## L21 TiCu2Al
PET-OMat-S (machine-learned potential) results
ΔEf: -0.31 eV/atom

## RuRh3Al4 in Pmmm, No. 47
HSE06 hybrid DFT results
ΔEf: -1.29 eV/atom

## InGa3As3N in Pm, No. 6
HSE06 hybrid DFT results
ΔEf: -0.30 eV/atom

## ZrPd2In in Fm-3m, No. 225
DFT-LDA results
ΔEf: -0.75 eV/atom

## Fe2B in C2/m, No. 12
DFT (PBEsol) results
ΔEf: -0.33 eV/atom
measured: Fe2B (tetragonal, I4/mcm): formation enthalpy -71.2 kJ/mol

## YSi2TaO8 in I-4m2, No. 119
RPA@r2SCAN results
ΔEf: -3.22 eV/atom

## Cd5S2Se3 in I-4m2, No. 119
DFT (PBEsol) results
ΔEf: -0.59 eV/atom

## Zr2SSeTe2 in P3m1, No. 156
r2SCAN+rVV10 results
ΔEf: -1.39 eV/atom

## Ir4Tl4AlB in C2/m, No. 12
DFT (PBEsol) results
ΔEf: 0.05 eV/atom

## BeMg3S4 in P-43m, No. 215
PET-OMat-S+D3(BJ) (machine-learned potential) results
ΔEf: -1.37 eV/atom

## GaAlB2N4 in Cm, No. 8
TM results
ΔEf: -0.78 eV/atom

## InAl2Sn in Fm-3m, No. 225
MS-PBEl results
ΔEf: 0.16 eV/atom

## KAsS2 in P-3m1, No. 164
r2SCAN meta-GGA results
ΔEf: -0.60 eV/atom

## BeZnPbTe3 in Cc, No. 9
SCAN+rVV10 results
remark: doubtful: it includes the strain energy of another functional's geometry
ΔEf: -0.29 eV/atom

## BaNb2F6 in P-31m, No. 162
optPBE-vdW results
ΔEf: -2.97 eV/atom

## TaSbO5 in P4/nmm, No. 129
vdW-DF2 results
remark: doubtful: it includes the strain energy of another functional's geometry
ΔEf: -2.03 eV/atom

## NaMg2Cd2P3 in R-3m
DFT (PBEsol) results
ΔEf: -0.41 eV/atom

## V4Te7Se in P3m1, No. 156
HSE06+D3(BJ) results
ΔEf: -0.55 eV/atom

## AuCuInGaSe4 in I-4, No. 82
HSE06 hybrid DFT results
ΔEf: -0.51 eV/atom

## In6GaP3As4 in R3m, No. 160
SCAN results
remark: doubtful: it includes the strain energy of another functional's geometry
ΔEf: -0.32 eV/atom

## LaLuZrGa2 in I-4m2, No. 119
DFT (PBEsol) results
ΔEf: -0.41 eV/atom

## MgCd4Te2Se3 in P1, No. 1
HSE06 hybrid DFT results
remark: doubtful: it includes the strain energy of another functional's geometry
ΔEf: -0.80 eV/atom

## Hf2Zr4Ni3Ru3 in I4/mmm, No. 139
r2SCAN meta-GGA results
ΔEf: -0.51 eV/atom

## In2Ga2AlAs5 in I-4m2, No. 119
SCAN+rVV10 results
ΔEf: -0.36 eV/atom